Computed values

When alpha-W is calculated with DFT (PBE), the ν$_{H}$ is 0.292, the polycrystalline P-wave velocity is 5.152 km/s, the shear sound speed (polycrystalline) is 2.793 km/s and the Debye temperature Θ$_{D}$ from the average sound velocity is 366.9 K. Experiment gives it a Poisson's ratio of 0.284 (bcc, 293 K), a longitudinal speed of sound of 5220 m/s, or 5.22 km/s (298 K, annealed), a transverse speed of sound of 2.89 km/s (ultrasonic) and a Debye temperature of 400 K (calorimetric, low-temperature limit).